Calculated properties

When an H atom (of a hydroxyl; nearest O at 0.982 and 1.89 Å; its O has In at 2.13 Å (which has 5 O), In at 2.16 Å (6 O)) at interstitial H (charge -1; as a hydroxyl; nearest metals Zn at 2.3 Å, In at 2.5 Å, In at 2.6 Å, In at 3.0 Å and Ga at 3.5 Å) in low-density amorphous InGaZnO$_4$ (5.53 g/cm³) is calculated with r2SCAN (remark: such values missed their lab check, which had only other elements; a learned potential made the glass; metals trap two of the electrons, and in HSE06 such forms are almost never as stable as charge +1; includes a lasting rearrangement of the glass), the ²H C_Q is 0.241 MHz and the η$_Q$ is 0.03.